Calculated properties

According to HSE06, tetragonal potassium tetrafluorochlorate (KClF4) in No. 140 has a calculated VBM–CBM gap of 5.51 eV.